[r2SCAN ΔSCF on r2SCAN+rVV10 geometries] bare, unpassivated (-111) surface of the monoclinic polymorph of HfO2, surface Hf atom (bonded to 6 O, and to O of the adsorbate; 1.4 Å below the adsorbate-free surface's top heavy atom; one of 2 alike) beside reacted acetic acid (split into C2H3O2 (on Hf) and H (on O)), adsorbed at an areal density of 0.76/nm² (remark: its lab check passed, but had no case like this; its calibration, in a metal, may not carry over; other products may be lower; less sure for a transition metal in a compound): EB(Hf 4f7/2) (adsorbate-free surface E_vac = 0, calibrated to one experimental line) = 21.56 eV